Task: estimate the HSE06 on r2SCAN geometries result for a Zn atom (bonded to 4 O; 3.50 Å from the defect) at an O vacancy (charge 0; the missing O was bonded to 1 In, 1 Ga and 1 Zn; nearest metals Ga at 1.7 Å, In at 1.8 Å, Zn at 2.5 Å, Zn at 3.3 Å and Zn at 3.5 Å) in amorphous In-Ga-Zn-O (In:Ga:Zn = 1:3:6) (remark: such values missed their lab check; a learned potential made the glass).
Answer: ⁶⁷Zn quadrupole coupling constant (C_Q) 23.1 MHz

Task: estimate the HSE06 on r2SCAN geometries result for a Zn atom (bonded to 4 O; 3.36 Å from the defect) at an O vacancy (charge 0; the missing O was bonded to 1 Ga and 3 Zn; nearest metals Zn at 1.5 Å, Ga at 1.6 Å, Zn at 2.2 Å, Zn at 2.6 Å and Zn at 2.8 Å) in amorphous In-Ga-Zn-O (In:Ga:Zn = 1:1:4) (remark: such values missed their lab check; a learned potential made the glass; includes a lasting rearrangement of the glass).
Answer: ⁶⁷Zn quadrupole coupling constant (C_Q) -18.9 MHz

Task: estimate the LAK on r2SCAN geometries result for a Zn atom (bonded to 3 O; to 4 O without the defect; 3.22 Å from the defect) at an O vacancy (charge 0; the missing O was bonded to 1 In, 1 Ga and 1 Zn; nearest metals Zn at 1.5 Å, Ga at 1.7 Å, In at 2.7 Å, Zn at 3.2 Å and Zn at 3.4 Å) in amorphous In-Ga-Zn oxide (In:Ga:Zn = 5:1:6) (remark: such values missed their lab check; a learned potential made the glass; it may ionize in a larger cell).
Answer: ⁶⁷Zn quadrupole coupling constant (C_Q) 50.8 MHz

Task: estimate the r²SCAN result for a Zn atom (bonded to 4 O at 1.93 to 2.11 Å) in amorphous In-Ga-Zn-O (In:Ga:Zn = 5:1:3) (defect-free, quenched sample 2) (remark: such values missed their lab check; a learned potential made the glass).
Answer: ⁶⁷Zn quadrupole coupling constant (C_Q) 29.5 MHz and electric field gradient asymmetry parameter 0.40

Task: estimate the r²SCAN result for a Zn atom (bonded to 4 O; 3.70 Å from the defect) at an O vacancy (charge +2; the missing O was bonded to 2 In and 1 Zn; nearest metals Zn at 2.8 Å, In at 2.9 Å, Zn at 3.2 Å, In at 3.3 Å and Ga at 3.6 Å) in amorphous InGaZnO4 of low density (5.53 g/cm³) (remark: such values missed their lab check; a learned potential made the glass).
Answer: ⁶⁷Zn quadrupole coupling constant (C_Q) 11.4 MHz and electric field gradient asymmetry parameter 0.72

Q: What does HSE06 on r2SCAN geometries give for a Zn atom (bonded to 5 O; 3.72 Å from the defect) at interstitial H (charge -1; as H on metal; nearest metals Zn at 1.6 Å, Ga at 1.8 Å, Zn at 2.8 Å, Zn at 2.9 Å and Ga at 2.9 Å) in amorphous In-Ga-Zn-O (In:Ga:Zn = 1:3:2) (remark: such values missed their lab check; a learned potential made the glass; usually not the lowest form at this charge)?
A: The ⁶⁷Zn quadrupole coupling constant (C_Q) is -9.6 MHz.

Task: estimate the r²SCAN result for a Zn atom (neighbours O at 1.91, 2.04 and 2.04 Å; H at 1.71 Å; nearest metal Zn at 2.78 Å; 1.71 Å from the defect) at an O vacancy holding two H (charge +2; as one H on metal and a hydroxyl; the missing O was bonded to 1 In, 1 Ga and 2 Zn; nearest metals Zn at 1.8 Å, Zn at 2.0 Å, Ga at 2.2 Å, In at 2.9 Å and Zn at 3.3 Å) in amorphous In-Ga-Zn-O (In:Ga:Zn = 2:1:2) (remark: such values missed their lab check; a learned potential made the glass).
Answer: ⁶⁷Zn quadrupole coupling constant (C_Q) 21.2 MHz and electric field gradient asymmetry parameter 0.71

Task: estimate the r²SCAN result for a Zn atom (bonded to 4 O; 3.74 Å from the defect) at interstitial H (charge -1; as a hydroxyl; nearest metals Ga at 2.3 Å, Ga at 2.5 Å, Ga at 2.6 Å, Zn at 3.1 Å and Zn at 3.1 Å) in amorphous Ga-Zn mixed oxide with a molar Ga-to-Zn ratio of 1:2 (remark: such values missed their lab check; a learned potential made the glass; metals trap two of the electrons, and in HSE06 such forms are almost never as stable as charge +1).
Answer: ⁶⁷Zn quadrupole coupling constant (C_Q) 14.2 MHz and electric field gradient asymmetry parameter 0.57

Q: What does HSE06 on r2SCAN geometries give for a Zn atom (with a share of the trapped electrons; neighbours O at 1.83 and 2.14 Å; nearest metal Ga at 2.35 Å; 1.29 Å from the defect) at an O vacancy (charge 0; the missing O was bonded to 1 Ga and 2 Zn; nearest metals Zn at 1.3 Å, Ga at 1.8 Å, Zn at 2.8 Å, Ga at 3.0 Å and Zn at 3.1 Å) in amorphous Ga-Zn mixed oxide with a molar Ga-to-Zn ratio of 2:1 (remark: such values missed their lab check; a learned potential made the glass; includes a lasting rearrangement of the glass)?
A: The ⁶⁷Zn quadrupole coupling constant (C_Q) is -53.5 MHz and the electric field gradient asymmetry parameter is 0.79.

Task: estimate the LAK on r2SCAN geometries result for a Zn atom (neighbours O at 1.96, 1.96 and 2.08 Å; H at 1.67 Å; nearest metal Zn at 2.76 Å; 1.67 Å from the defect) at an O vacancy holding two H (charge +2; as one H on metal and a hydroxyl; the missing O was bonded to 1 In and 3 Zn; nearest metals Zn at 2.0 Å, Zn at 2.3 Å, Zn at 2.4 Å, In at 2.4 Å and Zn at 3.2 Å) in amorphous In-Zn mixed oxide with a molar In-to-Zn ratio of 1:3 (remark: such values missed their lab check; a learned potential made the glass).
Answer: ⁶⁷Zn quadrupole coupling constant (C_Q) 17.3 MHz and electric field gradient asymmetry parameter 0.07

Task: estimate the HSE06 on r2SCAN geometries result for a Zn atom (bonded to 4 O; 2.49 Å from the defect) at interstitial H (charge -1; as a hydroxyl; nearest metals Zn at 2.5 Å, Zn at 2.5 Å, In at 2.6 Å, In at 2.9 Å and In at 3.0 Å) in amorphous In-Ga-Zn-O (In:Ga:Zn = 4:2:3) (remark: such values missed their lab check; a learned potential made the glass; it may ionize in a larger cell; metals trap two of the electrons, and in HSE06 such forms are almost never as stable as charge +1).
Answer: ⁶⁷Zn quadrupole coupling constant (C_Q) 41.8 MHz

Task: estimate the LAK on r2SCAN geometries result for a Zn atom (bonded to 4 O at 1.95 to 2.08 Å) in amorphous In-Ga-Zn-O (In:Ga:Zn = 2:1:1) (defect-free, quenched sample 6) (remark: such values missed their lab check; a learned potential made the glass).
Answer: ⁶⁷Zn quadrupole coupling constant (C_Q) 50.1 MHz

Q: What does LAK on r2SCAN geometries give for a Zn atom (bonded to 4 O; 3.34 Å from the defect) at an O vacancy holding two H (charge 0; as two H on metals; the missing O was bonded to 1 In, 1 Ga and 2 Zn; nearest metals In at 1.9 Å, Zn at 2.4 Å, Zn at 2.4 Å, Ga at 2.7 Å and Zn at 3.4 Å) in amorphous In-Ga-Zn oxide (In:Ga:Zn = 1:1:2) (remark: such values missed their lab check; a learned potential made the glass; includes a lasting rearrangement of the glass)?
A: The ⁶⁷Zn quadrupole coupling constant (C_Q) is -20.5 MHz.

Q: What does HSE06 on r2SCAN geometries give for a Zn atom (bonded to 4 O at 1.94 to 2.06 Å) in amorphous In-Ga-Zn oxide (In:Ga:Zn = 3:1:2) (defect-free, quenched sample 3) (remark: such values missed their lab check; a learned potential made the glass)?
A: The ⁶⁷Zn quadrupole coupling constant (C_Q) is 33.2 MHz.

Q: What does HSE06 on r2SCAN geometries give for a Zn atom (bonded to 4 O; 2.87 Å from the defect) at an O vacancy holding one H (charge -1; as H on metal; the missing O was bonded to 3 In and 1 Zn; nearest metals In at 1.7 Å, In at 2.3 Å, In at 2.5 Å, In at 2.5 Å and Zn at 3.5 Å) in amorphous In-Zn oxide (In:Zn = 1:1) (remark: such values missed their lab check; a learned potential made the glass; it may ionize in a larger cell; metals trap two of the electrons, and in HSE06 such forms are almost never as stable as charge +1)?
A: The ⁶⁷Zn quadrupole coupling constant (C_Q) is 29.4 MHz.

Q: What does LAK on r2SCAN geometries give for a Zn atom (bonded to 5 O; to 4 O without the defect; 3.56 Å from the defect) at interstitial H (charge -1; as a hydroxyl; nearest metals Ga at 2.4 Å, In at 2.6 Å, Ga at 2.6 Å, In at 3.0 Å and Zn at 3.1 Å) in amorphous In-Ga-Zn-O (In:Ga:Zn = 2:3:1) (remark: such values missed their lab check; a learned potential made the glass; metals trap two of the electrons, and in HSE06 such forms are almost never as stable as charge +1)?
A: The ⁶⁷Zn quadrupole coupling constant (C_Q) is 14.9 MHz.

Q: What does LAK on r2SCAN geometries give for a Zn atom (bonded to 4 O at 1.95 to 2.06 Å) (the higher in coupling of 2 such) in amorphous Ga-Zn oxide (Ga:Zn = 1:5) (defect-free, quenched sample 2) (remark: such values missed their lab check; a learned potential made the glass)?
A: The ⁶⁷Zn quadrupole coupling constant (C_Q) is 22.7 MHz.

Q: What does LAK on r2SCAN geometries give for a Zn atom (bonded to 4 O at 1.92 to 2.08 Å) (the lower in coupling of 2 such) in amorphous Ga-Zn mixed oxide with a molar Ga-to-Zn ratio of 5:1 (defect-free, quenched sample 2) (remark: such values missed their lab check; a learned potential made the glass)?
A: The ⁶⁷Zn quadrupole coupling constant (C_Q) is -14.4 MHz.

Task: estimate the HSE06 on r2SCAN geometries result for a Zn atom (bonded to 3 O; to 4 O without the defect; 1.59 Å from the defect) at an O vacancy (charge 0; the missing O was bonded to 2 Ga and 1 Zn; nearest metals Zn at 1.6 Å, Ga at 1.6 Å, Ga at 1.6 Å, Ga at 3.1 Å and Ga at 3.3 Å) in amorphous In-Ga-Zn-O (In:Ga:Zn = 1:2:1) (remark: such values missed their lab check; a learned potential made the glass).
Answer: ⁶⁷Zn quadrupole coupling constant (C_Q) -13.3 MHz

Task: estimate the LAK on r2SCAN geometries result for a Zn atom (bonded to 5 O; 3.62 Å from the defect) at interstitial H (charge -1; as H on metal; nearest metals In at 1.9 Å, In at 2.0 Å, Ga at 2.8 Å, Ga at 3.0 Å and In at 3.5 Å) in amorphous In-Ga-Zn oxide (In:Ga:Zn = 3:2:1) (remark: such values missed their lab check; a learned potential made the glass; the structure isn't a minimum in HSE06; usually not the lowest form at this charge).
Answer: ⁶⁷Zn quadrupole coupling constant (C_Q) 24.8 MHz